{"formula": "B2SbAs", "sg": "#115", "xc": "PBE+D3(BJ)", "energy of formation [eV per atom]": 0.26}
{"formula": "Sc5GaN6", "sg": "#12", "xc": "RPBE", "remark": "doubtful: it includes the strain energy of another functional's geometry", "energy of formation [eV per atom]": -1.36}
{"formula": "HgGaS2", "sg": "#187", "xc": "PET-OMAD-S+D3(BJ) (machine-learned potential)", "energy of formation [eV per atom]": -0.26}
{"formula": "PbTiO2Te", "sg": "P4/mmm", "xc": "MACE-MPA-0 (machine-learned potential)", "energy of formation [eV per atom]": -1.29}